Simulation summary

| compound | symmetry | case | functional | remark | result |
|---|---|---|---|---|---|
| amorphous phase of In-Ga-Zn-O with 2:3:1 cation stoichiometry | - | O atom (bonded to 2 In and 1 Ga; 3.92 Å from the defect) at interstitial H (charge -1; as H on metal; nearest metals In at 1.9 Å, In at 2.0 Å, Ga at 2.7 Å, In at 3.1 Å and Zn at 3.2 Å) | HSE06 on r2SCAN geometries | such values missed their lab check; a learned potential made the glass; usually not the lowest form at this charge; includes a lasting rearrangement of the glass | quadrupole coupling C_Q of ¹⁷O 5.14 MHz |
| amorphous In-Ga oxide (In:Ga = 2:1) | - | O atom (bonded to 4 In; 3.27 Å from the defect) at interstitial H (charge -1; as a hydroxyl; nearest metals Ga at 2.6 Å, In at 2.7 Å, In at 2.7 Å, In at 2.8 Å and Ga at 3.0 Å) | HSE06 on r2SCAN geometries | such values missed their lab check; a learned potential made the glass; it may ionize in a larger cell; metals trap two of the electrons, and in HSE06 such forms are almost never as stable as charge +1 | quadrupole coupling C_Q of ¹⁷O -2.45 MHz |
| Si2Cl6 adsorbed on Si-terminated PtSi(011) (axes b < a < c) precovered with 15.8 Si per nm² | - | 1.58 nm² cell | r2SCAN+rVV10//rev-vdW-DF2 | the same calculation in rev-vdW-DF2 missed its lab check on clean surfaces; the search may have missed a lower arrangement of the layer | adsorption energy (negative if bound) -0.61 eV; change in adsorption energy from the clean surface (positive if weaker) -0.04 eV |
| RuAl(110)/Pca2_1-Hf0.5Zr0.5O2(001)/RuAl(110) heterostructure under short-circuit boundary conditions | - | 8 cation planes thick, ordered alloy, CsCl-type RuAl strained to fit the film, abrupt single-domain model, polarization counted from cubic fluorite, with 1/2 F added for each outermost cation at its top interface, polarized away from the top interface, at the interface that the polarization points away from | r2SCAN+rVV10 | not checked against measurements | greatest height of the film's O beyond its outermost cations 1.77 Å |
| gaseous C2F5Cl | - | name: chloropentafluoroethane | G0W0@ωB97X-D3(BJ)//ωB97X-D3(BJ) | not checked against measurements | binding energy of occupied level 15 (counted from the highest, with levels of like energy grouped) 39.2 eV; binding energy of occupied level 17 (counted from the highest, with levels of like energy grouped) 41.0 eV |
| aqueous conversion of [Zr(C4H2O4)(OH)2(H2O)2] (octahedral, singlet, ligand bound by 2 carboxyl O) to [Zr(C4H2O4)(OH)2(H2O)5] (square antiprismatic, singlet, ligand bound by 1 carboxyl O) | - | balanced by liquid water; ligand, in any protonation state: maleate | ωB97M-V/SMD//B3LYP-D4 with 12 explicit outer waters and a learned potential's vibrations | not checked against measurements; unsure by about 10 kJ/mol | standard Gibbs energy change at 25 °C 20.0 kJ/mol |
| Ar atom at the Cu/Ta2N coincidence interface with Cu(111) parallel to Ta-terminated trigonal Ta2N(0001) | - | areal solute density 1/0.72 nm⁻², commensurate 13:9 surface cells, θ = 13.9°, ε(Ta2N) = -1.2%, -1.2% | r2SCAN | not checked against measurements; an idealized interface, with no sites tried inside the Ta2N; the conductor would break within itself first | free-surface segregation energy from a substitutional site in bulk Cu (negative if bound) (solute on the Cu fracture surface) -6.03 eV |
| InGaZnO4 | P2/m | W on In's site next to a vacancy of In, Ga and Zn ordered in rows, charge -1, spin 1/2, on the In site with 6 O at a mean 2.19 Å and the In site with 6 O at a mean 2.19 Å, about C1 symmetry, nucleus: Ga with 5 O at 1.87 to 2.17 Å, 3.57 Å from the atom with the most spin | DD-PBE0 on HSE06 geometries | sensitive to the k-mesh | quadrupole coupling eQVzz/h of ⁶⁹Ga 15.4 MHz; net spin on the atom (in its Voronoi cell) 0.005 electrons |
| amorphous In-Ga-O with In:Ga = 1:2 | - | O atom (bonded to 2 In and 2 Ga; 3.68 Å from the defect) at interstitial H (charge +1; as a hydroxyl; nearest metals Ga at 2.4 Å, In at 2.6 Å, Ga at 3.1 Å, Ga at 3.2 Å and In at 3.2 Å) | r2SCAN | such values missed their lab check; a learned potential made the glass; includes a lasting rearrangement of the glass | quadrupole coupling C_Q of ¹⁷O -2.31 MHz; field-gradient asymmetry η 0.41 |
| substrate-free HfO2 film with a thickness of 8 cation layers, cut parallel to the (011) plane of the polar Pca21 crystal | - | c-axis polarization, NH-for-O substitution on both sides of the slab (3 per side, cell area 37 Å²) | r2SCAN+rVV10 | not checked against measurements; it may have no barrier to the lower form; sensitive to the arrangement of H; only metastable; the k-mesh can miss a band edge | electron affinity (from the bulk band edge, polarization's positive face) -0.08 eV; electron affinity (from the bulk band edge, polarization's negative face) 0.77 eV |
| Fe (iron) | Im-3m | (100) cleavage through a layer of substitutional P on Fe sites, P coverage 3.22 atoms nm⁻² or 1 per 4 primitive 1×1 cells, no net cell charge, cleavage through a 1.39 Å interlayer gap | RPBE on rescaled PBEsol geometries | the same calculation in PBEsol missed its lab check | change in the relaxed work of separation per P atom (its segregation energy from the crystal to the new surface, negative if it embrittles) -1.05 eV; relative change in the relaxed work of separation (from the pure crystal's) -11.7 % |
| sapphire (aluminum oxide) | - | Si-C pair (Si_Al–C_O), charge 0, spin 1/2, about C1 symmetry, nucleus: Al with 5 O at 1.88 to 2.02 Å and 1 C at 1.92 Å, 1.92 Å from the atom with the most spin | HSE06 | the isotropic part lacks core polarization | principal ²⁷Al hyperfine value (smallest in size) -13.3 MHz; principal ²⁷Al hyperfine value (middle in size) -21.3 MHz; principal ²⁷Al hyperfine value (largest in size) -21.8 MHz |
| Hf_Si near the HfO2/Si(001) interface | - | 1.3 Å into the Si from interface 2, the lower (001) face of Si against HfO2, at a site bonded to 4 Si | HISS | one site in one model; a metastable level in HSE06; includes a wider rearrangement of the stack | transition level above valence band of Si (-1/-2) 1.33 eV |
| GaAs(110) surface carrying 4.4 adsorbed hydrogen atoms per nm², with no adsorbates beforehand | - | removal of one surface atom as AsH3(g), 1.35 nm² slab cell | r2SCAN+rVV10 | not checked against measurements; an upper bound | removal energy (at the easiest site found, with any ligands taken from the surface) 2.85 eV |
| tetragonal STO | I4/mcm | Ru dopant on a Ti site, charge 0, spin 1, about C1 symmetry, nucleus: Sr with 12 O at 2.65 to 2.87 Å, 3.39 Å from the atom with the most spin | DD-PBE0 on HSE06 geometries | some of the distortion may be the host's own | net spin on the atom (in its Voronoi cell) 0.001 electrons |
| amorphous In-Zn oxide (In:Zn = 2:1) | - | O atom (neighbours Zn at 2.17 Å (which has 5 O), In at 2.27 Å (5 O), In at 2.28 Å (5 O), In at 2.30 Å (5 O), In at 2.31 Å (6 O); 2.33 Å from the defect) at an O vacancy (charge 0; the missing O was bonded to 3 In; nearest metals In at 1.7 Å, In at 2.3 Å, In at 2.5 Å, In at 3.0 Å and In at 3.2 Å), 1 eV broadening, energy scale calibrated to ZnO's measured peak | r2SCAN with half a core hole | such values missed their lab check; a learned potential made the glass; the structure isn't a minimum in HSE06 | onset of the O K-edge absorption (where the cross-section reaches 0.25 Mb) 531.10 eV; centroid of the O K-edge absorption (over 528 to 548 eV) 538.06 eV; peak energy of the O K-edge absorption (1st of 2 peaks) 534.3 eV; peak energy of the O K-edge absorption (2nd of 2 peaks) 538.9 eV |